First-principles data

We ran HSE on hexagonal CuTmGe [P6$_{3}$mc] and found that its density of states within about 0.2 eV of the Fermi level is 0.092 states/eV per atom, its spin polarisation near the Fermi level is 14.33 % and its largest spin moment on one atom is 2.005 μB. When BaBiSe2F [P4/nmm] (+1.5% uniaxial strain along [110]) is calculated with GLLB-SC, the calculated band gap is 1.45 eV. When orthorhombic Ba$_{2}$ZnAsBi [Cmc2$_{1}$] is calculated with HSE, the calculated band gap is 0.00 eV. When a two-dimensional crystal of GeSeTe is calculated with GGA-PBEsol (remark: doubtful), the work function is 5.11 eV. We ran GGA-PBEsol on monoclinic Ni$_{2}$Au$_{2}$W [C2/m] and found that its energy of formation is 0.12 eV/atom. We ran GGA-PBEsol on tetragonal In$_{3}$Y$_{6}$O$_{2}$ [I4/mmm] (+2.4% isotropic strain within the (001) plane) and found that its density of states within about 0.4 eV of the Fermi level is 0.502 states/eV per atom, its energy relative to the unstrained cell is 10.18 meV/atom and its mean in-plane stress, positive in tension is 2.855 GPa. We ran DFT-LDA on monoclinic ordered CuSn$_{1.5}$Ge$_{0.5}$Te$_{3}$ [C2/m] and found that its calculated band gap is 0.00 eV. When tetragonal Ru$_{2}$BaSiP [I4mm] ([001] axis strained uniaxially by -2%) is calculated with r²SCAN, the density of states within about 0.2 eV of the Fermi level is 0.398 states/eV per atom, the energy relative to the unstrained cell is 1.469 meV/atom and the uniaxial stress, positive in tension is -1.247 GPa. We ran HSE on monoclinic ordered Cs$_{2}$Cd$_{0.5}$Zn$_{0.5}$Ge [C2/m] and found that its calculated band gap is 0.83 eV. We ran rev-vdW-DF2 on trigonal ordered SnW$_{0.5}$Mo$_{0.5}$Se$_{4}$ [P3m1] ([0001], [1$\bar{1}$00] shear strain component = +4.5%) and found that its density of states within about 0.4 eV of the Fermi level is 0.293 states/eV per atom, its energy relative to the unstrained cell is 1.159 meV/atom and its shear stress is 0.339 GPa. We ran DFT-LDA on trigonal ordered InSe$_{0.5}$S$_{0.5}$ [P$\bar{3}$m1] and found that its bulk modulus is 32 GPa. When monoclinic Sb$_{2}$RuFeO$_{6}$ [Cm] is calculated with r²SCAN, the volume is 13.4 Å³/atom.